Simulation summary

HfTi3Zn2 (space group P4mm) by LDA → DOS within ~0.2 eV of E_F 1.024 states/eV per atom
tricobalt nitride (Co3N) (space group #187) by v2-sregTM → DOS within ~0.2 eV of E_F 0.628 states/eV per atom, average Fermi velocity 2.623 10⁵ m/s, spin polarization ratio near the Fermi energy -68.50 %, largest local magnetic moment (spin contribution) 1.951 μ_B
Pt2Si (space group I4/mmm), -1.2% biaxial strain in the (100) plane by WC → DOS within ~0.2 eV of E_F 0.266 states/eV per atom, average Fermi velocity 9.746 10⁵ m/s
Mo2GeSi3 (space group C2) by r2SCAN+rVV10 → DOS within ~0.2 eV of E_F 0.209 states/eV per atom